First-principles data

Calculations on CSi7(100) (I-42m) (12.9 Å thick) with hybrid DFT (HSE06) yield a CBM depth below vacuum of 4.58 eV.
With DFT (PBEsol), we obtain for an Au-for-Ta substitution (AuTa) in C40 Si2Ta (x_Au = 11.1%) a DOS within ~0.4 eV of EF of 0.307 states/eV per atom.